Calculated properties

1. splitting of the Si–Si linkage in Si(SiH$_3$)$_2$(OH)-SiH$_3$ (a molecular model of silicon) by the combined action of HF and H$_3$O⁺ in water, 3 further explicit waters, etchant at 1 mol/L, its parts already together, an alternative to the lowest path found, direct path with no adduct: ωB97M-V/SMD//B3LYP-D4 (remark: this method missed its lab check; a structure keeps a stray imaginary mode) Gibbs free energy barrier at 25 °C (largest rise from the reactants or any preceding minimum) 123.0 kJ/mol
2. attack of H$_2$SO$_4$(aq) that breaks the Si–N bond of Si(NH$_2$)$_2$F-NHSiH$_3$ (a cluster representing silicon nitride), 3 further explicit waters, etchant at 1 mol/L, its parts already together, a second alternative to the lowest path found, associative path: ωB97M-V/C-PCM//B3LYP-D4 (remark: this method missed its lab check; the vibrations don't confirm a saddle; ωB97M-V's Si-N barriers are far below those from measured etch rates) Gibbs free energy barrier at 25 °C (largest rise from the reactants or any preceding minimum) 47.3 kJ/mol
3. the aqueous cleavage of the Si-N bond of Si(OH)3-NHCH3 (a cluster model of SiCN) by acid hydrolysis with H3O⁺, 3 further explicit waters, etchant at 1 mol/L, an alternative to the lowest path found, associative path: ωB97M-V/SMD//B3LYP-D4 (remark: this method missed its lab check; ωB97M-V's Si-N barriers are far below those from measured etch rates) Gibbs free energy barrier at 25 °C (largest rise from the reactants or any preceding minimum) 38.7 kJ/mol
4. Si–H bond cleavage in SiF$_3$-H by HF in aqueous solution, 3 further explicit waters, etchant at 1 mol/L, associative path: ωB97M-V/SMD//B3LYP-D4 (remark: this method missed its lab check) Gibbs free energy barrier at 25 °C (largest rise from the reactants or any preceding minimum) 48.3 kJ/mol, common logarithm of the transition-state theory (TST) rate per bond per second in 1 molar etchant at 25 °C 4.3, per-bond log_10(k$_{TST}$/L mol⁻¹ s⁻¹) at 25 °C in the dilute limit 4.5
5. Si–N bond scission by aqueous HF/H$_3$PO$_4$ in the SiN_x model cluster SiF$_3$-N(SiH$_3$)$_2$, 3 further explicit waters, etchant at 1 mol/L, its parts already together, an alternative to the lowest path found, associative path: PBE0-D3(BJ)/SMD//B3LYP-D4 (remark: this method missed its lab check; ωB97M-V's Si-N barriers are far below those from measured etch rates) Gibbs free energy barrier at 25 °C (largest rise from the reactants or any preceding minimum) 50.1 kJ/mol
6. aqueous cleavage of the As-O bond of As(OH)2-OAs(OH)2 (a cluster model of the native oxide of a III-V compound of As) by H3PO4, 3 further explicit waters, etchant at 1 mol/L, direct path with no adduct: ωB97M-V/C-PCM//B3LYP-D4 (remark: this method missed its lab check) Gibbs free energy barrier at 25 °C (largest rise from the reactants or any preceding minimum) 60.9 kJ/mol, common logarithm of the transition-state theory (TST) rate per bond per second in 1 molar etchant at 25 °C 2.1
7. aqueous hydrolysis of the Si-N bond of Si(NHSiH$_3$)$_3$-NH$_2$ (Si3N4 cluster model) assisted by F⁻, 3 further explicit waters, etchant at 1 mol/L, associative path: r²SCAN-D4/SMD//B3LYP-D4 (remark: this method missed its lab check; ωB97M-V's Si-N barriers are far below those from measured etch rates) Gibbs free energy barrier at 25 °C (largest rise from the reactants or any preceding minimum) 91.0 kJ/mol, common logarithm of the transition-state theory (TST) rate per bond per second in 1 molar etchant at 25 °C -3.2
8. SiGe cluster model Si(GeH$_3$)(SiH$_3$)$_2$-H undergoing Si-H oxidation by aqueous HO$_2$⁻, 3 further explicit waters, etchant at 1 mol/L, an alternative to the lowest path found, one-step oxidation: PBE0-D3(BJ)/SMD//B3LYP-D4 (remark: this method missed its lab check) Gibbs free energy barrier at 25 °C (largest rise from the reactants or any preceding minimum) 83.5 kJ/mol